DFT results

Within PET-OMat-S (machine-learned potential), CHfN4Y4 (I4/m, No. 87) is found to have an E_form of -1.55 eV/atom.

AlN3Ti4 (P63/mmc, No. 194) was studied in vdW-DF-cx (remark: doubtful: it includes the strain energy of another functional's geometry), where its E_form equals -1.84 eV/atom.

Within PBEsol, Sr4Ag3AuBi4 (P-43m) is found to have an E_form of -0.60 eV/atom.

GaBN2 (P3m1) was studied in SevenNet-0 (machine-learned potential), where its E_form equals -0.49 eV/atom.

Within PET-MAD-S 1.6 (machine-learned potential), AuCu5 (P-62m, No. 189) is found to have an E_form of 0.00 eV/atom.

Within PET-OMat-S (machine-learned potential), NiPdSnTi (F-43m, No. 216) is found to have an E_form of -0.49 eV/atom.

AlBa12Zn2 (I4/m, No. 87) was studied in optB88-vdW (remark: doubtful: it includes the strain energy of another functional's geometry), where its E_form equals 0.03 eV/atom.

Within r²SCAN, Ir8Nb (I4/mmm, No. 139) is found to have an E_form of -0.25 eV/atom.

Within vdW-DF, AgSn4 (Ccce) is found to have an E_form of 0.11 eV/atom.

Cu6MnNi6Sc3 (R3, No. 146) was studied in r²SCAN, where its E_form equals -0.21 eV/atom.

Within r²SCAN, CdHg2Te3 (Cmc21) is found to have an E_form of -0.31 eV/atom.

Cu2InSb (Pmc21) was studied in r²SCAN (remark: doubtful: it relaxed to a cell whose proportions differ from the given one's by over 8%), where its E_form equals 0.06 eV/atom.

Within SOGGA, Cd3PbSe4 (I-42m, No. 121) is found to have an E_form of -0.42 eV/atom.

Ba2F14Sr2Zn3 (P3, No. 143) was studied in LDA (remark: doubtful: it includes the strain energy of another functional's geometry), where its E_form equals -3.54 eV/atom.

Within optB88-vdW, Ag6IrPdRu (Imm2, No. 44) (remark: doubtful: it includes the strain energy of another functional's geometry) is found to have an E_form of 0.35 eV/atom.

BaSiS3 (C2/m) was studied in HSE06, where its E_form equals -1.47 eV/atom.

BaPb3SSe3 (I4/mmm, No. 139) was studied in HSE06, where its E_form equals -0.99 eV/atom.

Ga5NiSc6 (Cmmm, No. 65) was studied in r²SCAN, where its E_form equals -0.62 eV/atom.

Within r²SCAN, Mg2Pd3Sn2 (R3m, No. 160) is found to have an E_form of -0.64 eV/atom.

Within PET-OMat-S (machine-learned potential), HfTe3Ti (P21/m, No. 11) is found to have an E_form of -0.75 eV/atom.

Within HSE06, Cd4SSe4Zn (I-4, No. 82) is found to have an E_form of -0.77 eV/atom.

Within r²SCAN, MoO6Sc2 (P42/mnm, No. 136) is found to have an E_form of -3.07 eV/atom.

A free-standing 2D crystal of GeSSnTe (Pm, No. 6) (layer number N = 1) was studied in r²SCAN (remark: doubtful: it includes the strain energy of another functional's geometry), where its E_form equals -0.17 eV/atom.

Within r2SCAN+D4, Cd3Mg2O5 (Imm2, No. 44) (remark: doubtful: it includes the strain energy of another functional's geometry) is found to have an E_form of -1.89 eV/atom.

Within SevenNet-0 (machine-learned potential), SrLa3Pd4As4 (C2/m) is found to have an E_form of -1.20 eV/atom.

Mg4Hf2Zr2Cu3AgIn4 (Cmm2) was studied in PBEsol, where its E_form equals -0.10 eV/atom.

Within r2SCAN+SOC, AuBaScTe3 (P21/m, No. 11) (remark: doubtful: it includes the strain energy of another functional's geometry) is found to have an E_form of -1.32 eV/atom.

Within rVV10, Co3NiS8 (C2/m, No. 12) is found to have an E_form of -0.44 eV/atom.

N8NbTa3Zn2 (R-3m, No. 166) was studied in r²SCAN, where its E_form equals -0.96 eV/atom.

Within HSE06, F6Fr2RhTl (Fm-3m, No. 225) is found to have an E_form of -2.29 eV/atom.

Within optB86b-vdW, Ge2Sn3 (Imma, No. 74) (remark: doubtful: it includes the strain energy of another functional's geometry) is found to have an E_form of 0.05 eV/atom.

AlV3Zn3 (P63/m, No. 176) was studied in PBEsol, where its E_form equals -0.06 eV/atom.